DFT results

1. tetragonal intermetallic Ni3Cu(112) surface (No. 139): DFT-r2SCAN adsorption energy of O by r2SCAN -0.05 eV
2. cubic magnesium rhodium phosphide Mg4Rh7P6(111) surface (No. 229): DFT-r2SCAN adsorption energy of O by r2SCAN 0.08 eV, adsorption energy of CO by r2SCAN -1.41 eV, adsorption energy of O less that of CO by r2SCAN 1.50 eV
3. monoclinic platinum copper arsenide PtCuAs4(100) surface (No. 14), slab: large: DFT-r2SCAN adsorption energy of O by r2SCAN 1.08 eV, adsorption energy of OH by r2SCAN 0.07 eV, adsorption energy of O less that of OH by r2SCAN 1.02 eV
4. trigonal intermetallic Ni3Pt13Cu2(0001) surface (No. 157), slab: large: DFT-r2SCAN adsorption energy of O by r2SCAN 1.38 eV, adsorption energy of OH by r2SCAN 0.81 eV, adsorption energy of O less that of OH by r2SCAN 0.57 eV